Formula  Symmetry  System  Method  Remark  Top optical phonon [cm⁻¹]
monoclinic NaAgF$_{2}$  P2$_{1}$/m, #11  -1% [100] uniaxial strain  r²SCAN+D3(BJ)  without LO-TO splitting  326
tetragonal LaNi$_{2}$Ge$_{2}$  I4/mmm, #139  -  DFT-PBEsol  without LO-TO splitting  244